Computed values

Compound  Space group  Method  Formation energy from the elements [eV per atom]
ZrSnS3  Pnma  LDA  -1.2